First-principles data

[ωB97X-D3(BJ)] ligand-exchange pathway from RuF5 + Si2H6 to RuHF4 + SiH3SiH2F in the gas phase: Ru-H bond length in the first product (bond formed by the reaction) = 1.55 Å, Mayer bond index for the Ru-H bond formed in the first product = 0.93, Hirshfeld stockholder charge on the first product's ruthenium atom = 0.88 e, interatomic distance R(Si-F) of the newly created bond in the second product = 1.61 Å, second-product Mayer bond order for the newly created Si–F bond = 1.06, reaction-site Si charge in product 2 (Hirshfeld partitioning) = 0.33 e
[ωB97X-D3(BJ)] the gas-phase ligand exchange Ru(C2H5)Cp(CO)2 + AlH(CH3)2 → RuHCp(CO)2 + Al(C2H5)(CH3)2: Ru-H bond length in the first product (bond formed by the reaction) = 1.58 Å, Mayer bond index for the Ru-H bond formed in the first product = 0.82, Hirshfeld stockholder charge on the first product's ruthenium atom = 0.26 e, interatomic distance R(Al-C) of the newly created bond in the second product = 1.96 Å, second-product Mayer bond order for the newly created Al–C bond = 1.01, partial atomic charge of aluminum in the second product (Hirshfeld method) = 0.58 e
[ωB97X-D3(BJ)] gaseous RuH(CO)2⁻, singlet, anion of: dicarbonylhydridoruthenium: internuclear separation R(Ru–H) = 1.769 Å, shortest distance from the central ruthenium atom to a ligand carbon atom = 1.765 Å, longest Ru–C distance from the central atom to a ligand = 1.838 Å, C–Ru–C angle = 87 degrees, smallest ∠(C–Ru–H) = 102 degrees, largest C–Ru–H bond angle = 172 degrees